Simulation summary

formula, symmetry, system, functional, remark, result
the aqueous cleavage of the Si-O bond of SiF3-OSn(OH)3 (a cluster model of a silicate of Sn) by F⁻, -, "3 further explicit waters, etchant at 1 mol/L, associative path", LC-ωPBE-D3(BJ)/SMD//B3LYP-D4, "this method missed its lab check; includes the metal's uptake of water; the metal may hold too few waters; forms with a further bridge, which can be much lower, were left out", "Gibbs energy change ΔG for forming the prereaction complex from the separated reactants at 25 °C -39.4 kJ/mol; Gibbs free energy of the first transition state (Si-F bond formation) relative to the separated reactants at 25 °C -26.0 kJ/mol; free-energy difference at 25 °C (first intermediate, an adduct, minus separated reactants) -46.5 kJ/mol; free energy of the second transition state (2 hydrogen transfers) with respect to the isolated reactants at 25 °C -23.9 kJ/mol; ΔG of the second intermediate vs. separated reactants (adduct, 25 °C) -42.3 kJ/mol; relative Gibbs energy of the third transition state (Si-O bond formation, 25 °C, separated reactants = 0) -25.6 kJ/mol"
vanadium diphosphide, C2/m, "r2SCAN structure, axes b < c < a", HSE06, "its Fermi surface is small, so slight doping could change this greatly", "ρλ product (constant mean free path, from the direction-averaged conductivity) 153 ×10⁻¹⁶ Ω m²"
bixbyite indium(III) oxide, Ia-3, "In-site Ga complexed with the O self-interstitial, in its lowest form at each charge", r2SCAN, one charge would lose its carrier to a band; not checked against measurements, (2+/+) double donor level above the valence band -0.24 eV; pressure coefficient of ε(+2/+1) − EV -34 meV/GPa; ∂(E_CBM − ε(+2/+1))/∂P 68 meV/GPa
reaction Al(CH3CH(CH2)CH3)2(Cp)* → Al(CH3CH(CH2)CH3)2* + (Cp)* on Al/Cu-terminated η2-CuAl(001) (axes b < c < a), -, -, harmonic transition-state theory on r2SCAN+rVV10//rev-vdW-DF2, "the same calculation in rev-vdW-DF2 missed its lab check on barriers; an adsorbate's ring lies on the surface, and has nearly left its metal", log10 of the forward rate coefficient in s⁻¹ at 200 °C 10.6; log10 of the forward rate coefficient in s⁻¹ at 300 °C 11.3; log10 of the forward rate coefficient in s⁻¹ at 400 °C 11.8
SiH2I adsorbed on Si-terminated PtSi(011) (axes b < a < c) precovered with 6.3 I per nm², -, 1.58 nm² cell, r2SCAN+rVV10//rev-vdW-DF2, the same calculation in rev-vdW-DF2 missed its lab check on clean surfaces; the surface itself rearranges, "formation energy E_f with respect to gaseous SiH4, HI and H2 -0.53 eV; ΔE_ads relative to the clean surface (positive = weaker adsorption) 1.45 eV"
[Ru(OH)4(H2O)2](aq) + H3PO4(aq) = [Ru(H2PO4)(OH)3(H2O)2](aq) + H2O, -, "ligand, in any protonation state: phosphate", r2SCAN-D4/SMD//B3LYP-D4 with no outer waters, "not checked against measurements, and ωB97M-V/SMD's mean absolute error on binding constants is 9.3 log units", log K at 25 °C 9.3
the transition state of the gas-phase protolysis TaHCl4 + H2 → TaH2Cl3 + HCl, -, singlet path, ωB97X-D3(BJ), -, magnitude of the imaginary vibrational frequency 344 1/cm; Ta–H bond length (additional bond between the reactants) 2.24 Å; Ta–H Mayer BO (additional inter-reactant bond) 0.13; net Hirshfeld charge on the first reactant moiety -0.02 e
V_O in amorphous Sn-Zn-O (Sn:Zn = 2:1 at. ratio), -, mean over sites, DD-PBE0, "a learned potential made the glass; not checked against measurements; some of its traps are shallow in r2SCAN, and may ionise in a larger cell", "(2+/0) transition level below the conduction band -0.09 eV; position of the +2/0 charge-state transition below the conduction band bottom, once each charge state has taken any downhill hop -0.27 eV; +2/0 transition level below the conduction band, with both charges kept at one site 0.20 eV"
SnSSe (Se-Sn-S from the bottom) on SnSe2 bilayer as its top layer slides from the AbC AbC into the AbC BcA stacking, -, "sites lettered from the bottom, anions in capitals, strained to a common lattice", LDA, not checked against measurements, maximum interlayer shear stress for sliding out of AbC AbC stacking 650 MPa
monoclinic hafnia, -, "Hf-site Lu complexed with Hf-site W, charge -1, spin 1, about C1 symmetry, nucleus: O with 1 W at 1.99 Å, 1 Hf at 2.03 Å and 1 Lu at 2.27 Å, 1.99 Å from the atom with the most spin", HSE06, -, smallest-magnitude principal value of the ¹⁷O hyperfine tensor 1.08 MHz; oxygen-17 hyperfine interaction tensor eigenvalue with the middle absolute value 4.57 MHz; principal component of A(¹⁷O) with the largest absolute value -5.19 MHz; core-polarization contribution to the ¹⁷O isotropic hyperfine coupling constant 1.69 MHz
amorphous phase of In-Ga-Zn-O with 3:2:1 cation stoichiometry, -, "O atom (neighbours Ga at 1.81 Å (which has 4 O), Zn at 1.94 Å (3 O), In at 2.09 Å (5 O); 2.86 Å from the defect) at an O vacancy (charge 0; the missing O was bonded to 1 Ga and 3 Zn; nearest metals Zn at 1.6 Å, Ga at 1.7 Å, Zn at 2.3 Å, Zn at 2.5 Å and In at 3.2 Å), 1 eV broadening, energy scale calibrated to ZnO's measured peak", r2SCAN with a full core hole, not checked against measurements; a learned potential made the glass, "oxygen K-edge photoabsorption cross section at peak 1 of 3 1.06 Mb; O K-edge absorption cross section at the 2nd of 3 peaks 0.87 Mb; O K-edge XAS peak height (absolute cross section, 3rd of 3 peaks) 0.44 Mb"
transition state of the gas-phase ligand exchange Cu(acac)2 + Si2H6 → CuH(acac) + CH3C(O)CHC(CH3)OSiH2SiH3, -, doublet path; acac: acetylacetonate, ωB97X-D3(BJ), -, length of the forming Si–O bond 1.83 Å; Si–O Mayer bond order (forming bond) 0.73